Computed values

HSE06+SOC predicts that hole transport in CsSi(P$_2$O$_7$)F (space group No. 4) (remark: The holes are so heavy that they may hop rather than move in bands, which the calculation assumes) has a Seebeck coefficient (1e+18 cm⁻³ doping, 900 K) of 804 μV/K, a Seebeck coefficient (1e+19 cm⁻³ doping, 900 K) of 606 μV/K, a Seebeck coefficient (1e+20 cm⁻³ doping, 900 K) of 407 μV/K and a Seebeck coefficient (1e+21 cm⁻³ doping, 900 K) of 203 μV/K. r2SCAN+SOC gives electrons in the conduction band of CdSiAsP (space group No. 9) a Seebeck coefficient (1e+18 cm⁻³ doping, 900 K) of -584 μV/K, a Seebeck coefficient (1e+19 cm⁻³ doping, 900 K) of -390 μV/K, a Seebeck coefficient (1e+20 cm⁻³ doping, 900 K) of -229 μV/K and a Seebeck coefficient (1e+21 cm⁻³ doping, 900 K) of -118 μV/K. r2SCAN+SOC gives electrons in the conduction band of Ba$_5$Bi$_2$O$_2$ (space group No. 12) (remark: The undoped crystal's own electrons and holes change the coefficient by 10 μV/K or more up to 10¹⁸ per cm³ at 900 K, and the second set's often at heavier doping and lower temperature too. Those values hang on the gap, and on giving electrons and holes the same relaxation time. r2SCAN usually makes a gap too narrow. HSE06 gives these bands a gap of 1.11 eV) a Seebeck coefficient (1e+18 cm⁻³ doping, 900 K) of -453 μV/K, a Seebeck coefficient (1e+19 cm⁻³ doping, 900 K) of -490 μV/K, a Seebeck coefficient (1e+20 cm⁻³ doping, 900 K) of -302 μV/K and a Seebeck coefficient (1e+21 cm⁻³ doping, 900 K) of -134 μV/K. r2SCAN+SOC predicts that hole transport in Bi(HSeO$_3$)(SeO$_3$) (space group No. 9) has a Seebeck coefficient (1e+18 cm⁻³ doping, 900 K) of 815 μV/K, a Seebeck coefficient (1e+19 cm⁻³ doping, 900 K) of 616 μV/K, a Seebeck coefficient (1e+20 cm⁻³ doping, 900 K) of 418 μV/K and a Seebeck coefficient (1e+21 cm⁻³ doping, 900 K) of 221 μV/K. HSE06+SOC predicts that electrons in the conduction band of BaCu$_2$P$_4$ (space group No. 70) has a Seebeck coefficient (1e+18 cm⁻³ doping, 900 K) of -3 μV/K, a Seebeck coefficient (1e+19 cm⁻³ doping, 900 K) of -6 μV/K, a Seebeck coefficient (1e+20 cm⁻³ doping, 900 K) of -30 μV/K and a Seebeck coefficient (1e+21 cm⁻³ doping, 900 K) of -66 μV/K. HSE06+SOC predicts that hole transport in Ba$_3$Te$_4$O$_{11}$ (space group No. 2) (remark: The holes are so heavy that they may hop rather than move in bands, which the calculation assumes) has a Seebeck coefficient (1e+18 cm⁻³ doping, 900 K) of 771 μV/K, a Seebeck coefficient (1e+19 cm⁻³ doping, 900 K) of 572 μV/K, a Seebeck coefficient (1e+20 cm⁻³ doping, 900 K) of 373 μV/K and a Seebeck coefficient (1e+21 cm⁻³ doping, 900 K) of 168 μV/K. r2SCAN+SOC predicts that electrons in the conduction band of Sn$_2$Sb$_2$Te$_5$ (space group No. 164) (remark: The undoped crystal's own electrons and holes change the coefficient by 10 μV/K or more up to 10²⁰ per cm³ at 300 K, up to 10²⁰ at 600 K and up to 10²¹ at 900 K, and the second set's often at heavier doping and lower temperature too. Those values, of which some even have their sign reversed, hang on the overlap, and on giving electrons and holes the same relaxation time. r2SCAN can close a real gap. HSE06 gives these bands no gap) has a Seebeck coefficient (1e+18 cm⁻³ doping, 900 K) of 55 μV/K, a Seebeck coefficient (1e+19 cm⁻³ doping, 900 K) of 52 μV/K, a Seebeck coefficient (1e+20 cm⁻³ doping, 900 K) of 13 μV/K and a Seebeck coefficient (1e+21 cm⁻³ doping, 900 K) of -85 μV/K. HSE06+SOC gives hole transport in silicon oxide phosphate (space group No. 148) (remark: The holes are so heavy that they may hop rather than move in bands, which the calculation assumes) a Seebeck coefficient (1e+18 cm⁻³ doping, 900 K) of 805 μV/K, a Seebeck coefficient (1e+19 cm⁻³ doping, 900 K) of 606 μV/K, a Seebeck coefficient (1e+20 cm⁻³ doping, 900 K) of 408 μV/K and a Seebeck coefficient (1e+21 cm⁻³ doping, 900 K) of 207 μV/K. HSE06+SOC gives electrons in the conduction band of X2-yttrium oxyorthosilicate (space group No. 15) a Seebeck coefficient (1e+18 cm⁻³ doping, 900 K) of -565 μV/K, a Seebeck coefficient (1e+19 cm⁻³ doping, 900 K) of -368 μV/K, a Seebeck coefficient (1e+20 cm⁻³ doping, 900 K) of -181 μV/K and a Seebeck coefficient (1e+21 cm⁻³ doping, 900 K) of -54 μV/K. HSE06+SOC gives holes in AgAlGeSe4 (space group I-4) a Seebeck coefficient (1e+18 cm⁻³ doping, 900 K) of 802 μV/K, a Seebeck coefficient (1e+19 cm⁻³ doping, 900 K) of 603 μV/K, a Seebeck coefficient (1e+20 cm⁻³ doping, 900 K) of 405 μV/K and a Seebeck coefficient (1e+21 cm⁻³ doping, 900 K) of 207 μV/K. HSE06+SOC predicts that electrons in NaGe3P3 (space group Pmc21) has a Seebeck coefficient (1e+18 cm⁻³ doping, 900 K) of -600 μV/K, a Seebeck coefficient (1e+19 cm⁻³ doping, 900 K) of -407 μV/K, a Seebeck coefficient (1e+20 cm⁻³ doping, 900 K) of -248 μV/K and a Seebeck coefficient (1e+21 cm⁻³ doping, 900 K) of -145 μV/K. r2SCAN+SOC gives electrons in KScH2As2O8 (space group C2/c) a Seebeck coefficient (1e+18 cm⁻³ doping, 900 K) of -571 μV/K, a Seebeck coefficient (1e+19 cm⁻³ doping, 900 K) of -374 μV/K, a Seebeck coefficient (1e+20 cm⁻³ doping, 900 K) of -187 μV/K and a Seebeck coefficient (1e+21 cm⁻³ doping, 900 K) of -56 μV/K. r2SCAN+SOC predicts that holes in Na3SnSi3O9F (space group C2/m) (remark: The holes are so heavy that they may hop rather than move in bands, which the calculation assumes) has a Seebeck coefficient (1e+18 cm⁻³ doping, 900 K) of 786 μV/K, a Seebeck coefficient (1e+19 cm⁻³ doping, 900 K) of 588 μV/K, a Seebeck coefficient (1e+20 cm⁻³ doping, 900 K) of 390 μV/K and a Seebeck coefficient (1e+21 cm⁻³ doping, 900 K) of 192 μV/K. r2SCAN+SOC predicts that electrons in the conduction band of InGa$_3$O$_6$ (space group No. 2) has a Seebeck coefficient (1e+18 cm⁻³ doping, 900 K) of -459 μV/K, a Seebeck coefficient (1e+19 cm⁻³ doping, 900 K) of -265 μV/K and a Seebeck coefficient (1e+20 cm⁻³ doping, 900 K) of -103 μV/K. HSE06+SOC predicts that electrons in the conduction band of GeSi$_3$ (space group No. 115) has a Seebeck coefficient (1e+18 cm⁻³ doping, 900 K) of -530 μV/K, a Seebeck coefficient (1e+19 cm⁻³ doping, 900 K) of -414 μV/K, a Seebeck coefficient (1e+20 cm⁻³ doping, 900 K) of -237 μV/K and a Seebeck coefficient (1e+21 cm⁻³ doping, 900 K) of -109 μV/K. r2SCAN+SOC predicts that hole transport in ScAsS$_3$ (space group No. 62) (remark: The undoped crystal's own electrons and holes change the coefficient by 10 μV/K or more up to 10¹⁸ per cm³ at 900 K, and the second set's often at heavier doping and lower temperature too. Those values hang on the gap, and on giving electrons and holes the same relaxation time. r2SCAN usually makes a gap too narrow. HSE06 gives these bands a gap of 1.58 eV) has a Seebeck coefficient (1e+18 cm⁻³ doping, 900 K) of 228 μV/K, a Seebeck coefficient (1e+19 cm⁻³ doping, 900 K) of 501 μV/K, a Seebeck coefficient (1e+20 cm⁻³ doping, 900 K) of 313 μV/K and a Seebeck coefficient (1e+21 cm⁻³ doping, 900 K) of 130 μV/K. r2SCAN+SOC predicts that hole transport in antiperovskite Sr$_3$SbN (remark: The undoped crystal's own electrons and holes change the coefficient by 10 μV/K or more up to 10¹⁸ per cm³ at 600 K and up to 10¹⁹ at 900 K, and the second set's often at heavier doping and lower temperature too. Those values, of which some even have their sign reversed, hang on the gap, and on giving electrons and holes the same relaxation time. r2SCAN usually makes a gap too narrow. HSE06 gives these bands a gap of 0.86 eV) has a Seebeck coefficient (1e+18 cm⁻³ doping, 900 K) of -18 μV/K, a Seebeck coefficient (1e+19 cm⁻³ doping, 900 K) of 323 μV/K, a Seebeck coefficient (1e+20 cm⁻³ doping, 900 K) of 243 μV/K and a Seebeck coefficient (1e+21 cm⁻³ doping, 900 K) of 115 μV/K. r2SCAN+SOC predicts that electrons in the conduction band of Ba$_2$ZnBi$_2$ (space group No. 72) (remark: The undoped crystal's own electrons and holes change the coefficient by 10 μV/K or more up to 10²⁰ per cm³ at 300 K, up to 10²⁰ at 600 K and up to 10²¹ at 900 K, and the second set's often at heavier doping and lower temperature too. Those values, of which some even have their sign reversed, hang on the overlap, and on giving electrons and holes the same relaxation time. r2SCAN can close a real gap. HSE06 gives these bands no gap) has a Seebeck coefficient (1e+18 cm⁻³ doping, 900 K) of 17 μV/K, a Seebeck coefficient (1e+19 cm⁻³ doping, 900 K) of 14 μV/K, a Seebeck coefficient (1e+20 cm⁻³ doping, 900 K) of -21 μV/K and a Seebeck coefficient (1e+21 cm⁻³ doping, 900 K) of -103 μV/K. r2SCAN+SOC predicts that hole transport in SrCuTaS$_4$ (space group No. 11) has a Seebeck coefficient (1e+18 cm⁻³ doping, 900 K) of 798 μV/K, a Seebeck coefficient (1e+19 cm⁻³ doping, 900 K) of 600 μV/K, a Seebeck coefficient (1e+20 cm⁻³ doping, 900 K) of 402 μV/K and a Seebeck coefficient (1e+21 cm⁻³ doping, 900 K) of 210 μV/K. r2SCAN+SOC gives hole transport in CaMg$_2$(SO$_4$)$_3$ (space group No. 176) (remark: The holes are so heavy that they may hop rather than move in bands, which the calculation assumes) a Seebeck coefficient (1e+18 cm⁻³ doping, 900 K) of 913 μV/K, a Seebeck coefficient (1e+19 cm⁻³ doping, 900 K) of 714 μV/K, a Seebeck coefficient (1e+20 cm⁻³ doping, 900 K) of 516 μV/K and a Seebeck coefficient (1e+21 cm⁻³ doping, 900 K) of 318 μV/K. HSE06+SOC predicts that electrons in the conduction band of indium triphosphide (space group No. 166) has a Seebeck coefficient (1e+18 cm⁻³ doping, 900 K) of 19 μV/K, a Seebeck coefficient (1e+19 cm⁻³ doping, 900 K) of 19 μV/K, a Seebeck coefficient (1e+20 cm⁻³ doping, 900 K) of 11 μV/K and a Seebeck coefficient (1e+21 cm⁻³ doping, 900 K) of -28 μV/K. r2SCAN+SOC predicts that hole transport in double perovskite Cs$_2$NaInF$_6$ (remark: The holes are so heavy that they may hop rather than move in bands, which the calculation assumes) has a Seebeck coefficient (1e+18 cm⁻³ doping, 900 K) of 967 μV/K, a Seebeck coefficient (1e+19 cm⁻³ doping, 900 K) of 769 μV/K, a Seebeck coefficient (1e+20 cm⁻³ doping, 900 K) of 570 μV/K and a Seebeck coefficient (1e+21 cm⁻³ doping, 900 K) of 373 μV/K. HSE06+SOC predicts that hole transport in AgRhS$_2$ (space group No. 166) has a Seebeck coefficient (1e+18 cm⁻³ doping, 900 K) of 805 μV/K, a Seebeck coefficient (1e+19 cm⁻³ doping, 900 K) of 609 μV/K, a Seebeck coefficient (1e+20 cm⁻³ doping, 900 K) of 411 μV/K and a Seebeck coefficient (1e+21 cm⁻³ doping, 900 K) of 216 μV/K. r2SCAN+SOC gives electrons in the conduction band of PtIn$_6$Si$_2$O$_9$ (space group No. 225) a Seebeck coefficient (1e+18 cm⁻³ doping, 900 K) of -618 μV/K, a Seebeck coefficient (1e+19 cm⁻³ doping, 900 K) of -421 μV/K, a Seebeck coefficient (1e+20 cm⁻³ doping, 900 K) of -230 μV/K and a Seebeck coefficient (1e+21 cm⁻³ doping, 900 K) of -78 μV/K.